First-principles data

We ran HSE06 on r2SCAN geometries on the recoil ejection of I from the surface of Si(111), with one H on each top Si atom, then modified (H replaced by I: 0.9 per nm²) (kick along the outward normal to the I atom, which has 1 I-Si bond to the surface and is outermost, 1.15 nm² cell at 0 K) (remark: the same calculation in r2SCAN missed its lab check on differences between elements' cohesive energies) and found that its single-point removal energy of neutral I with no geometry optimization is 3.08 eV.
We ran DFT-r2SCAN on S segregant at the Ta-terminated Ir(111)/WC-type TaN(0001) coincidence interface (most energetically favourable site, 1 impurity atom per 1.02 nm², cell matching 16:13, misorientation 13.9°, strain on TaN 2.7%/2.7%) (remark: an idealized interface, with no sites tried inside the TaN) and found that its Bader charge on the S solute atom is -0.82 e.